Simulation summary

- MoF₆ on a-SiO₂ with 2.1 Me3SiO and 2.1 OH per nm², coverage 0.69 per nm², reacted: split into MoCH3F5 (with CH3 from the surface, unbound) and F (on Si), 1 Mo-F bond opened: rev-vdW-DF2//r2SCAN+rVV10 (remark: not checked against measurements; one small patch, and a learned potential made the glass; the surface is metastable, as it has a lower form; other products may be lower) reactive adsorption energy from the gas (negative if exothermic) -0.66 eV
- hydroxylated monoclinic ZrO₂(1̄11) (4.5 bridging OH per nm²) with adsorbed B₂H₆, coverage 0.75 per nm², reacted: 1 of its B on 1 O, 1 of its H on 1 Zr, 1 of its B on 1 Zr, rearranged, and in the adsorbate 1 B-H bond opened, and in the surface 1 Zr-O bond opened and 1 Zr-O bond formed: HSE06-D3//r2SCAN+rVV10 (remark: not checked against measurements; other products may be lower) reactive adsorption energy from the gas (negative if exothermic) -1.39 eV
- AlMe2(OiPr) adsorbed on Si(100)-(2×1), with one F on each dimer atom, coverage 0.85 per nm², reacted: AlC5H13OF (with F from the surface, on Si): r2SCAN+rVV10 (remark: not checked against measurements; counts from the monomer, though the vapour can be largely dimers; other products may be lower) reactive adsorption energy from the gas (negative if exothermic) -2.03 eV
- HCl adsorbed on bare θ-TaN(0001), ending in Ta, coverage 1.12 per nm², reacted: split into Cl (on Ta) and H (on Ta), 1 Cl-H bond opened: RPBE (remark: the same calculation in r2SCAN+rVV10 missed its lab check; the surface is metastable, as it has a lower form; other products may be lower) reactive adsorption energy from the gas (negative if exothermic) -3.45 eV
- Hf(NEt2)4 adsorbed on amorphous HfO2 with 6.7 OH per nm², coverage 0.42 per nm², reacted: HfC16H41N4 (with H from the surface, on O): r2SCAN+rVV10 (remark: not checked against measurements; one small patch, and a learned potential made the glass; other products may be lower) reactive adsorption energy from the gas (negative if exothermic) -2.16 eV
- ClF₃ on clean anatase TiO₂(101), coverage 0.86 per nm², reacted: split into F2Cl (on O) and F (on Ti), 1 Cl-F bond opened: rev-vdW-DF2//r2SCAN+rVV10 (remark: not checked against measurements; other products may be lower) reactive adsorption energy from the gas (negative if exothermic) -1.16 eV
- InMe3 adsorbed on Ge(100)-(2×1), with one H on each dimer atom, coverage 0.78 per nm², reacted: split into InC2H6 (on Ge) and CH3 (on Ge), 1 In-C bond opened: r2SCAN+rVV10 (remark: not checked against measurements; other products may be lower) reactive adsorption energy from the gas (negative if exothermic) -0.91 eV
- SF₆ on O-terminated TiN(111), with 1 ML O in the next-layer N sites and 1/3 of the O atoms capped by H, coverage 1.08 per nm², reacted: split into SF4 (unbound) and 2 × F (on Ti), 2 S-F bonds opened: r2SCAN+rVV10 (remark: not checked against measurements; an idealized termination; other products may be lower) reactive adsorption energy from the gas (negative if exothermic) -3.95 eV
- HCl adsorbed on the hydroxylated (11̄02) surface of α-Al₂O₃ carrying 4.1 terminal and 4.1 bridging OH per nm², coverage 0.82 per nm², reacted: split into Cl (on Al) and H (on O), 1 Cl-H bond opened: HSE06-D3//r2SCAN+rVV10 (remark: not checked against measurements) reactive adsorption energy from the gas (negative if exothermic) -2.15 eV
- MoF₆ adsorbate on the clean (110) surface of molybdenum, coverage 0.89 per nm², reacted: split into MoF4 (on Mo) and 2 × F (on Mo), 2 Mo-F bonds opened: vdW-DF2 (remark: the same calculation in r2SCAN+rVV10 missed its lab check; other products may be lower) reactive adsorption energy from the gas (negative if exothermic) -5.05 eV
- SiH₂Cl₂ on hydroxylated β-Ga₂O₃(010) (5.8 terminal and 5.8 bridging OH per nm²), coverage 0.73 per nm², reacted: split into SiH2Cl (on O) and Cl (on Ga), 1 Si-Cl bond opened: ωB97M-V//r2SCAN+rVV10 (remark: not checked against measurements; other products may be lower) reactive adsorption energy from the gas (negative if exothermic) -1.77 eV
- NF3 adsorbed on bare bixbyite Y2O3(111), coverage 0.52 per nm², reacted: split into NOF (with O from the surface, on Y) and 2 × F (on Y), 2 F-N bonds opened: r2SCAN+rVV10 (remark: not checked against measurements; other products may be lower) reactive adsorption energy from the gas (negative if exothermic) -6.41 eV